DFT results

At the r2SCAN+SOC level, LaCaAuAg in No. 216 shows a D(E) averaged from about 0.2 eV below to about 0.2 eV above EF of 0.691 states/eV per atom and an average Fermi velocity of 4.429 10⁵ m/s.
According to HSEsol, BaAl2H2 in P-3m1 has a D(E) averaged from about 0.2 eV below to about 0.2 eV above EF of 0.036 states/eV per atom, a Hill shear modulus of 41.22 GPa, an E_VRH of 94.52 GPa, a second-order elastic constant C11 of 126.3 GPa, a second-order elastic constant C12 of 22.84 GPa and a second-order elastic constant C13 of 21.36 GPa.